First-principles data

An O atom (neighbours Zn at 1.94 Å (which has 4 O), Zn at 2.03 Å (4 O), In at 2.10 Å (6 O), Zn at 2.13 Å (4 O)) in amorphous InGaZnO_x (In/Ga/Zn molar ratio 2/1/3) (quenched structure 2, no defects, broadening of 1 eV, energy axis shifted so the ZnO peak matches experiment) was studied in r2SCAN with half a core hole (remark: such values missed their lab check; a learned potential made the glass), where its onset of the O K-edge absorption (where the cross-section reaches 0.25 Mb) equals 531.62 eV, its centroid of the O K-edge absorption (over 528 to 548 eV) equals 538.56 eV and its peak energy of the O K-edge absorption (the only peak) equals 536.3 eV.